* Si(111), with one H on each top Si atom, etch step (*Si)GeCl3 + Cl2(g) → *SiCl + GeCl4(g) (Cl2 breaking the last Ge-Si back bond), 1.15 nm² cell: RPBE//r2SCAN+rVV10 (remark: not checked against measurements) adsorption energy before reaction (negative if bound) 0.16 eV, energy of the separated products relative to the separated reactants -2.79 eV
* hydroxylated (101) face of α-cristobalite (SiO₂) bearing 4.9 Q³ silanols per nm², etch step (*O)3TiF + HF(g) → (*O)2TiF2···*OH (HF adding across the Ti-O back bond; Ti in place of the reacting Si atom), 1.63 nm² surface cell: HSE06-D3(BJ)//r2SCAN+rVV10 (remark: not checked against measurements) reactant adsorption energy (negative if bound) -0.35 eV, reaction energy ΔE_r (product relative to isolated reactants) -0.43 eV, product energy relative to the separated reactants at the best site found -0.82 eV